We ran transition-state theory on r2SCAN+rVV10 (no better than guessing on published processes) on the initial uptake of MoOCl4 after the inhibitor acetic acid (100 Pa; a full layer wherever it stays) on bare W(110) versus amorphous SiO2 with 4.1 OH per nm² (precursor at 10 Pa) (remark: this method missed its lab check on sticking probabilities; first steps on ideal surfaces, not a film's selectivity; one patch of a glass that a learned potential made; the limits are for a further step that takes 1 s or no time; the slab has a lower form; this approach missed its lab check on selectivity; uptake on W(110) is rough) and found that its lower limit of log10 of the uptake rate on W(110) over that on SiO2 (250 °C) is 12.1 and its upper limit of log10 of the uptake rate on W(110) over that on SiO2 (250 °C) is 19.4.